Calculated properties

[r2SCAN] GeIn2S4 (No. 12): ratio of bulk to shear moduli (K/G) = 2.07, longitudinal sound velocity vL = 4.58 km/s, shear-wave speed cs = 2.48 km/s, vm = 2.77 km/s, Debye temperature θD = 293 K, amorphous limit of the lattice thermal conductivity = 0.67 W/m·K